Computed values

compound  case  functional  remark  binding energy to a neighbouring Hf vacancy (positive if they attract) [eV]
tantalum in place of an hafnium atom in amorphous Hf41Si11N48  mean over sites  PBEsol on r2SCAN geometries  not checked against measurements; a learned potential made the glass; sites were chosen for an easy hop of the host's atom  -0.09